First-principles data

TiPt3S8 [P-3m1, #164], neutral V_S center (site 2 of 4), 48-atom cell
functional: r2SCAN+D3(BJ)
mean radial displacement of the defect's first coordination shell (positive outward): 0.015 Å
largest displacement magnitude among host-lattice atoms: 0.093 Å

La2ScTiO6 [P21/c, #14], (010) surface plane, 8.5 Å film
functional: r2SCAN+D3(BJ)-ATM
electron affinity (EA): 2.20 eV

Na3Ca2TaO6 [Fddd], (001) surface, 9.8 Å film
functional: optB88-vdW
ionization energy: 3.93 eV

Rb2ZrClBr5 [I4mm, #107], neutral Cl_Br center (1-fold site), 36-atom cell
functional: r²SCAN
mean radial displacement of the defect's first coordination shell (positive outward): -0.069 Å
largest displacement magnitude among host-lattice atoms: 0.069 Å